Simulation summary

Q: What does r2SCAN give for orthorhombic PdCuZn in Cmmm?
A: The net spin moment is 0.00 μB/atom.

Q: What does r2SCAN+rVV10 give for CaI2·H2O in Imm2?
A: The net spin moment is 0.00 μB/atom.

Q: What does r2SCAN give for triclinic PdV2O6 in P-1?
A: The net spin moment is 0.00 μB/atom.

Q: What does r2SCAN+rVV10 give for orthorhombic IrTeI in Pmmn?
A: The net spin moment is 0.00 μB/atom.

Q: What does vdW-DF3-opt2 give for tetragonal CsAgCl3 in I4/mmm?
A: The net spin moment is 0.00 μB/atom.

Task: estimate the r2SCAN result for tetragonal SrPdH2 in P42/mmc.
Answer: net spin moment 0.00 μB/atom

Q: What does r2SCAN give for monoclinic Th2IrGe2 in C2/m?
A: The net spin moment is 0.00 μB/atom.

Task: estimate the r2SCAN result for trigonal SrPd3Zn2 in P-3m1.
Answer: net spin moment 0.00 μB/atom

Task: estimate the r2SCAN+rVV10 result for rhombohedral MgInBr3 in R3m.
Answer: net spin moment 0.00 μB/atom

Task: estimate the r2SCAN result for monoclinic Y2Mo3Sn4 in P21/c.
Answer: net spin moment 0.00 μB/atom

Q: What does r2SCAN give for cubic LiMgAl2 in F-43m?
A: The net spin moment is 0.00 μB/atom.

Q: What does r2SCAN+rVV10 give for Pb2SnBr6 in I4/mmm?
A: The net spin moment is 0.00 μB/atom.

Q: What does r2SCAN give for tetragonal HfRe2O9 in P-4m2?
A: The net spin moment is 0.00 μB/atom.

Task: estimate the r2SCAN+rVV10 result for trigonal AcCdSnH in P3m1.
Answer: net spin moment 0.00 μB/atom

Q: What does r2SCAN give for orthorhombic KNa2GaO3 in Pnma?
A: The net spin moment is 0.00 μB/atom.

Task: estimate the r2SCAN result for rhombohedral PbZrO3 in R3m.
Answer: net spin moment 0.00 μB/atom

Q: What does r2SCAN+rVV10 give for rhombohedral HfZrCl2 in R3m?
A: The net spin moment is 0.00 μB/atom.

Task: estimate the HSE06 result for Cu2O in Fd-3m.
Answer: net spin moment 0.00 μB/atom

Q: What does r2SCAN+rVV10 give for tetragonal MgAl2GeAs4 in I-42m?
A: The net spin moment is 0.00 μB/atom.

Task: estimate the r2SCAN+rVV10 result for NaPbBi in Cmmm.
Answer: net spin moment 0.00 μB/atom

Task: estimate the r2SCAN result for rhombohedral Hf4BSe3 in R3m.
Answer: net spin moment 0.00 μB/atom

Task: estimate the r2SCAN+rVV10 result for tetragonal Bi2O2S in I4/mmm.
Answer: net spin moment 0.00 μB/atom

Q: What does r2SCAN give for tetragonal La3Cu2 in P4/mbm?
A: The net spin moment is 0.00 μB/atom.

Q: What does r2SCAN+rVV10 give for monoclinic IrBr3 in C2/m?
A: The net spin moment is 0.00 μB/atom.